Computed values

DFT-r2SCAN run on NiAg2Cu2Ir2 (P1, no. 1), Cm site ordering, fraction of unlike pairs = 46% finished: energy measured from that of the Cm ordering with an unlike-pair fraction of 82% = -95.47 meV atom⁻¹
DFT-PBEsol run on CaRhAs (P42/mmc, no. 131) finished: softest optical mode frequency at q = 0 (negative if unstable) = -110.8 cm⁻¹, absorption index k at 193 nm = 1.537
DFT-HSE06 run on BiAsSe3 (P21/m, no. 11) finished: theoretical lowest direct band-gap energy E_dir = 1.180 eV, reciprocal of the direction-averaged inverse hole effective mass = 0.433 m_0
HSE06+D3 run on ordered GaSe0.25S0.75 (C2/m, no. 12), C2/m site ordering, fraction of unlike pairs = 50% finished: density = 4.125 g/cm³, average nearest-neighbor distance = 2.347 Å, lattice constant a = 12.59 Å, unit-cell edge length b = 7.270 Å, lattice parameter c = 8.258 Å, β (conventional cell) = 104.7 °
DFT-r2SCAN run on MgCu2SnS4 (P-42m) finished: reciprocal of the direction-averaged inverse hole effective mass = 0.418 m_0
PET-MAD-S 1.6 (machine-learned potential) run on Cu3SbTe4 (C2/m, no. 12) finished: bulk modulus K = 50 GPa
PBE+U run on Gd2Ni7AlP3 (I-4m2, no. 119) finished: formation energy from the elements = -0.84 eV per atom
MACE-MPA-0 (machine-learned potential) run on BaCa3Ni6Cu2 (R3m, no. 160) finished: cell volume per atom = 16.8 A^3/atom
HSE12s run on LaLuNi4Ga2 (P-6m2, no. 187) finished: theoretical electronic band gap = 0.00 eV
DFT-PBEsol run on Rb4TlH5 (R-3m) finished: formation energy from the elements = -0.05 eV per atom
DFT-HSE06 run on TiV2NbO8 (P2/m, no. 10), at 5 gigapascals finished: maximum site-projected spin moment = 1.404 μB
PBEsol+SOC run on Mn3Ni (I4/mmm) finished: electronic DOS in a window of about ±0.2 eV centered on the Fermi energy = 0.888 states/eV per atom, maximum site-projected spin moment = 1.746 μB, magnitude of the largest atomic orbital magnetic moment = 0.013 μB
DFT-PBEsol run on Ta4Ni3 (P6/mmm) finished: C33 = 455.3 GPa, C44 = 95.13 GPa, Poisson's ratio (Hill) = 0.269, polycrystalline longitudinal sound velocity = 5.164 km s⁻¹, transverse sound velocity vt of the polycrystalline aggregate = 2.905 km s⁻¹, Debye temperature ΘD from the average sound velocity = 396.0 K
DFT-HSE06 run on K4Ag3AuZr2S8 (C2, no. 5) finished: theoretical electronic band gap = 2.63 eV
DFT-r2SCAN run on Sc4AsTeSe3 (P-1), P-1 order with 44% unlike pairs finished: cell volume per atom = 23.5 A^3/atom
DFT-HSE06 run on TaVO4 (Pmc21, no. 26) finished: net magnetization = 0.33 μB per atom
optPBE-vdW run on ScV2 (P6/mmm) finished: electronic DOS in a window of about ±0.2 eV centered on the Fermi energy = 1.026 states/eV per atom, ⟨vF⟩ = 2.685 10⁵ m/s
DFT-HSE06 run on CoWP2 (P63/mmc, no. 194) finished: formation energy from the elements = -0.48 eV per atom
rVV10 run on C2Cl4N3P (Cmcm, no. 63), under uniaxial strain of -1% in the [001] direction finished: theoretical lowest direct band-gap energy E_dir = 3.495 eV
DFT-r2SCAN run on HfRh5 (Cmmm), +0.5% biaxial strain in the (001) plane finished: distance from hafnium to the furthest atom in its first coordination sphere = 2.794 Å, strain perpendicular to the (001) plane = -0.497 %
DFT-PBEsol run on MoAu4 (C2/m, no. 12), +2% (010) biaxial strain, out-of-plane dimension fixed (remark: doubtful) finished: energy relative to the unstrained structure = 14.26 meV atom⁻¹
SCAN0 run on BaGa2B2Se7 (R32, no. 155) finished: theoretical electronic band gap = 2.99 eV
DFT-PBEsol run on Nb3WAl2B2 (P3m1, no. 156) finished: C33 = 277.9 GPa, C44 = 144.7 GPa, Poisson's ratio (Hill) = 0.231, polycrystalline longitudinal sound velocity = 6.508 km s⁻¹, transverse sound velocity vt of the polycrystalline aggregate = 3.847 km s⁻¹, Debye temperature ΘD from the average sound velocity = 519.0 K
WC run on KAu2PSe4 (I222, no. 23) finished: reciprocal of the direction-averaged inverse hole effective mass = 0.546 m_0